With r2SCAN, we obtain for EuZn13 (space group Fm-3c) a DOS(E$_{F}$) of 0.16 per eV per atom.
With r2SCAN, we obtain for ZrMoSi (space group Pmmn) a DOS(E$_{F}$) of 0.49 per eV per atom.
Calculations on Ti7NbN8 (space group Fm-3m) with r2SCAN yield a DOS(E$_{F}$) of 0.40 per eV per atom.
With r2SCAN, we obtain for the rubidium manganese molybdenum nitride Rb$_{2}$MnMoN$_{4}$ (space group C2) a DOS(E$_{F}$) of 0.12 per eV per atom.
Calculations on the magnesium zinc germanide MgZnGe (space group P4/nmm) with r2SCAN yield a DOS(E$_{F}$) of 0.22 per eV per atom.
Calculations on Ir2NiGa (space group Fm-3m) with r2SCAN yield a DOS(E$_{F}$) of 0.74 per eV per atom.
With r2SCAN, we obtain for Y$_{8}$C$_{3}$NSe$_{3}$ (space group R$\bar{3}$m) a DOS(E$_{F}$) of 0.25 per eV per atom.
Calculations on intermetallic CaIr$_{3}$Sn$_{7}$ (space group R$\bar{3}$c) with r2SCAN yield a DOS(E$_{F}$) of 0.23 per eV per atom.
With r2SCAN, we obtain for the bismuth aluminum osmium oxide BiAlOsO$_{6}$ (space group P312) a DOS(E$_{F}$) of 0.20 per eV per atom.
Calculations on U2Cu2As3O (space group P4/nmm) with r2SCAN yield a DOS(E$_{F}$) of 0.48 per eV per atom.
Calculations on intermetallic Mg$_{4}$Ag$_{3}$Ga$_{4}$ (space group C2/m) with r2SCAN yield a DOS(E$_{F}$) of 0.29 per eV per atom.
Calculations on Y2Mg3Cu9 (space group C222) with r2SCAN yield a DOS(E$_{F}$) of 0.47 per eV per atom.
Calculations on Y2Ir4AlSi3 (space group P-4m2) with r2SCAN yield a DOS(E$_{F}$) of 0.58 per eV per atom.
Calculations on intermetallic NiRu$_{2}$ (space group C2/c) with r2SCAN yield a DOS(E$_{F}$) of 1.01 per eV per atom.
Calculations on the cobalt silicide Co$_{3}$Si$_{4}$ (space group Pnma) with r2SCAN yield a DOS(E$_{F}$) of 0.14 per eV per atom.
Calculations on Hf₃Zr₃AlBi₂ (space group No. 189) with r2SCAN yield a DOS(E$_{F}$) of 0.20 per eV per atom.